Relaxed structures from a DFT study of the gas-phase ligand exchange TiHCl3 + AlH3 → TiH2Cl2 + AlH2Cl

They can include metastable forms and fragments. Learned potentials proposed many of the starting structures.

The products' complex (1 Al, 3 Cl, 4 H and 1 Ti atoms, singlet), relaxed in ωB97X-D3(BJ):
9
pbc="F F F"
Ti 0.552 -0.772 0.701
Cl 1.223 0.102 2.567
Cl 1.577 -2.449 -0.213
Cl -1.111 2.752 -0.098
H -0.854 -1.487 1.161
Al -0.556 0.973 -1.053
H 0.992 0.526 -0.483
H -0.794 0.688 -2.576
H -1.029 -0.332 -0.006

The reactants' complex (1 Al, 3 Cl, 4 H and 1 Ti atoms, singlet), relaxed in ωB97X-D3(BJ):
9
pbc="F F F"
Ti 0.045 0.891 0.289
Cl -0.57 1.067 2.38
Cl 2.08 1.673 0.128
Cl -1.259 2.182 -0.9
H 0.39 -0.109 -1.323
Al -0.075 -1.462 -0.477
H -0.149 -2.945 -0.96
H -1.289 -0.49 0.106
H 0.827 -0.808 0.756
